Within r²SCAN, indium phosphide (InP) (#216) (tensile axis [100], superimposed isotropic tension held at 2 GPa, remaining stresses relaxed, with the hydrostatically expanded crystal as the stress and strain reference) is found to have a distance between the In-P neighbours that the load stretches most (at 27.5% tensile strain) of 2.762 Å, a distance between the In-P neighbours that the load stretches most (at 30% tensile strain) of 2.784 Å, a distance between the In-P neighbours that the load stretches most (at 32.5% tensile strain) of 2.806 Å, a distance between the In-P neighbours that the load stretches most (at 35% tensile strain) of 2.826 Å, a distance between the In-P neighbours that the load stretches most (at 37.5% tensile strain) of 2.846 Å and a distance between the In-P neighbours that the load stretches most (at 40% tensile strain) of 2.863 Å.